{"compound": "LiGaHf2O6", "space_group": "P4/mmm", "system": "on the lattice of LiGaTi2O6", "method": "DFT-PBE", "density of states within about 0.2 eV of the Fermi level [states/eV per atom]": 0.333}
{"compound": "PbRbCsBrI5", "space_group": "No. 44", "method": "DFT-PBEsol", "remark": "doubtful", "density of states within about 0.2 eV of the Fermi level [states/eV per atom]": 0.363}
{"compound": "Ta6AuAg", "space_group": "Pm-3", "method": "MS2", "density of states within about 0.2 eV of the Fermi level [states/eV per atom]": 1.389}
{"compound": "VTiSi2", "space_group": "No. 47", "system": "shear strain of +1.2% between the [100] and [010] directions", "method": "DFT (LDA)", "density of states within about 0.2 eV of the Fermi level [states/eV per atom]": 0.681, "mean Fermi velocity [10⁵ m/s]": 3.881, "energy relative to the unstrained cell [meV/atom]": 1.117, "shear stress [GPa]": 2.278}
{"compound": "ZrHfAs3Se", "space_group": "No. 99", "system": "+2% biaxial strain parallel to (110)", "method": "DFT-PBE", "density of states within about 0.2 eV of the Fermi level [states/eV per atom]": 0.197, "energy relative to the unstrained cell [meV/atom]": 11.54, "mean in-plane stress, positive in tension [GPa]": 4.428}
{"compound": "Co2IrTiSi4", "space_group": "No. 6", "method": "DFT-PBEsol", "density of states within about 0.2 eV of the Fermi level [states/eV per atom]": 0.709}
{"compound": "Ru3NbTi2", "space_group": "No. 123", "method": "DFT-r2SCAN", "density of states within about 0.2 eV of the Fermi level [states/eV per atom]": 0.477}
{"compound": "Cr2Si", "space_group": "No. 164", "system": "-2.4% biaxial strain parallel to (11-20)", "method": "DFT-r2SCAN", "remark": "doubtful", "density of states within about 0.2 eV of the Fermi level [states/eV per atom]": 0.524, "spin polarisation near the Fermi level [%]": -92.54, "largest spin moment on one atom [μB]": 2.445}
{"compound": "PdSi", "space_group": "No. 198", "method": "rSCAN", "density of states within about 0.2 eV of the Fermi level [states/eV per atom]": 0.294}
{"compound": "VMnC2", "space_group": "No. 187", "system": "-3% [0001] uniaxial strain", "method": "rSCAN", "density of states within about 0.2 eV of the Fermi level [states/eV per atom]": 0.372, "mean Fermi velocity [10⁵ m/s]": 2.493}
{"compound": "FeCoPd", "space_group": "P3m1", "method": "DFT-PBE", "density of states within about 0.2 eV of the Fermi level [states/eV per atom]": 1.173, "mean Fermi velocity [10⁵ m/s]": 2.482, "spin polarisation near the Fermi level [%]": -73.45, "largest spin moment on one atom [μB]": 2.810}
{"compound": "LaRu2Si2", "space_group": "I4/mmm", "method": "DFT-r2SCAN", "density of states within about 0.2 eV of the Fermi level [states/eV per atom]": 0.409}